First-principles data

MnFe₅Ni₆ in P4/mmm, biaxially strained by -3% in the (001) plane by PBEsol -> lattice constant a 2.385 Å, lattice constant c 21.86 Å, density 9.162 g/cm³, mean distance to the nearest neighbour 2.385 Å, shortest distance from Mn to its first shell of neighbours 2.385 Å, longest distance from Mn to its first shell of neighbours 2.462 Å
Sr₂HfZrO₆ in P4/mbm by PBEsol -> formation energy -3.46 eV per atom
RbNaCuBr₄ in I-4m2 by r2SCAN -> magnetic moment 0.14 μB per atom
antifluorite potassium selenide, biaxially strained by +3% in the (001) plane by LDA -> energy relative to the unstrained cell 7.095 meV/atom, mean in-plane stress, positive in tension 1.069 GPa